Calculated properties

Crystal & System & Theory & Remark & Result \\
\hline
the aqueous cleavage of the Si-N bond of Si(NHSiH3)2(OH)-NHSiH3 (a cluster model of silicon nitride) by HF with HCl & 3 further explicit waters, etchant at 1 mol/L, its parts already together, associative path & ωB97M-V/SMD//B3LYP-D4 & this method missed its lab check; the change with temperature is unreliable; ωB97M-V's Si-N barriers are far below those from measured etch rates & overall free-energy barrier ΔG‡ (80 °C, largest climb from the reactants or any earlier minimum) 36.1 kJ mol⁻¹; log10 of the pseudo-first-order Eyring rate constant per bond in s⁻¹ at 80 °C and 1 mol/L preassociated etchant 7.5 \\
breakdown of Al(CH3)2I already adsorbed on molybdenum (110) into Al(CH3)I* and CH3* & - & optB88-vdW//rev-vdW-DF2 & the same calculation in rev-vdW-DF2 missed its lab check; no saddle was found on the path; a reactant or product has no intact minimum; further bonds break past the saddle & E_max(proposed path) − E(gas-phase reactant) -0.88 eV \\